| formula | symmetry | method | result |
|---|---|---|---|
| monoclinic BaSrAs6 | #8 | r2SCAN+rVV10 | EFG V_zz (Ba) 4.51 ×10²¹ V/m²; η_Q(Ba) 0.98; size of the Ba NMR quadrupolar coupling C_Q 25.7 MHz; highest NQR transition frequency for Ba 14.8 MHz; EFG V_zz (Sr) 2.45 ×10²¹ V/m²; η_Q(Sr) 0.74 |
| KScGeBr6 | P-31c | r2SCAN+rVV10 | EFG V_zz (K) -0.34 ×10²¹ V/m²; η_Q(K) 0.00; size of the K NMR quadrupolar coupling C_Q 0.493 MHz; highest NQR transition frequency for K 0.246 MHz; EFG V_zz (Sc) -0.186 ×10²¹ V/m²; η_Q(Sc) 0.00 |
| trigonal Cs3LiCo2Br8 | #164 | r2SCAN+U+rVV10 | EFG V_zz (Li) 0.00 ×10²¹ V/m²; EFG V_zz (Co) 0.56 ×10²¹ V/m²; η_Q(Co) 0.05; size of the Co NMR quadrupolar coupling C_Q 5.72 MHz; highest NQR transition frequency for Co 1.23 MHz |
| orthorhombic TlCaBrCl2 | #63 | r2SCAN+rVV10 | EFG V_zz (Br) -7.44 ×10²¹ V/m²; η_Q(Br) 0.11; size of the Br NMR quadrupolar coupling C_Q 55.5 MHz; highest NQR transition frequency for Br 27.8 MHz; EFG V_zz (Cl) -2.67 ×10²¹ V/m²; η_Q(Cl) 0.36 |
| trigonal LaSc3Al8 | #156 | DFT (r2SCAN) | EFG V_zz (La) -2.73 ×10²¹ V/m²; η_Q(La) 0.00; size of the La NMR quadrupolar coupling C_Q 13.6 MHz; highest NQR transition frequency for La 2.91 MHz |
| rhombohedral Ca4Pt2Cu | #166 | DFT (r2SCAN) | EFG V_zz (Cu) 0.15 ×10²¹ V/m²; η_Q(Cu) 0.00; size of the Cu NMR quadrupolar coupling C_Q 0.790 MHz; highest NQR transition frequency for Cu 0.395 MHz |
| LaSnBi | Cmcm | r2SCAN+rVV10 | EFG V_zz (La) -3.13 ×10²¹ V/m²; η_Q(La) 0.54; size of the La NMR quadrupolar coupling C_Q 15.6 MHz; highest NQR transition frequency for La 3.24 MHz; EFG V_zz (Sn) -17.4 ×10²¹ V/m²; η_Q(Sn) 0.42 |
| Nb2CSb2 | R-3m | r2SCAN+rVV10 | EFG V_zz (Nb) -0.30 ×10²¹ V/m²; η_Q(Nb) 0.00; size of the Nb NMR quadrupolar coupling C_Q 2.36 MHz; highest NQR transition frequency for Nb 0.393 MHz; EFG V_zz (C) 0.00 ×10²¹ V/m²; EFG V_zz (Sb) -37.0 ×10²¹ V/m² |